Simulation summary

- RhNbO<sub>4</sub> (rhodium niobium oxide) (C2/m, monoclinic): Boltzmann equation in r²SCAN r2SCAN BTE coherent share of κ<sub>lat</sub> at room temperature 1.29 %, κ<sub>L</sub>,max/κ<sub>L</sub>,min at room temperature (r2SCAN, BTE) 1.52, smallest principal value of the lattice thermal conductivity tensor at room temperature calculated with the r²SCAN functional 18.2 W/mK, average frequency-normalised phonon linewidth at room temperature (Boltzmann transport, r2SCAN) 0.90 %, direction-averaged lattice contribution to the thermal conductivity at room temperature from Boltzmann transport theory at the r2SCAN level 21.71 W/mK
- orthorhombic CaMoO<sub>3</sub>: r²SCAN+U calculated Kane parameter E<sub>p</sub> for the transition across the lowest direct bandgap 0.00 eV, calculated energy of the absorption threshold above the fundamental gap 0.22 eV, birefringence Δn at 589 nm 0.358, optical constant n at 589 nm 1.51